NaAs in P4/mmm; PBEsol (remark: doubtful); mean Fermi velocity: 10.15 10⁵ m/s
hcp zinc metal, at 10 GPa; r²SCAN (remark: doubtful); mean Fermi velocity: 14.89 10⁵ m/s
L12 ScIn3, -2.4% uniaxial strain along [111]; LDA (remark: doubtful); mean Fermi velocity: 5.653 10⁵ m/s
Tl3Al in P-6m2; PBE; mean Fermi velocity: 8.680 10⁵ m/s
Eu2HgAl in Fm-3m; PBE; mean Fermi velocity: 2.053 10⁵ m/s; largest spin moment on one atom: 6.548 μB
LiAg in Pm-3m, on the lattice of LiPt; PBE (remark: doubtful); mean Fermi velocity: 10.76 10⁵ m/s
Mn2SeTe in P3m1; PBE (remark: not the ground state); mean Fermi velocity: 1.488 10⁵ m/s; largest spin moment on one atom: 4.386 μB
tungsten silicide in Fm-3m; WC (remark: doubtful); mean Fermi velocity: 4.762 10⁵ m/s
BiSi3 in Im-3m, +2% biaxial strain in the (001) plane; r²SCAN (remark: doubtful); mean Fermi velocity: 9.277 10⁵ m/s
PbSiGe2 in P3m1, -0.75% biaxial strain in the (0001) plane; PBE (remark: doubtful); mean Fermi velocity: 4.704 10⁵ m/s
neodymium monoselenide in Fm-3m, on the lattice of NdTe; PBE; mean Fermi velocity: 0.768 10⁵ m/s; spin polarisation near the Fermi level: 91.71 %; shear modulus (Hill average): 16.39 GPa; Young's modulus (Hill average): 41.44 GPa; elastic constant C11: 46.65 GPa; elastic constant C12: 20.58 GPa
Sn3Al in P4/mmm; PBE (remark: doubtful); mean Fermi velocity: 10.57 10⁵ m/s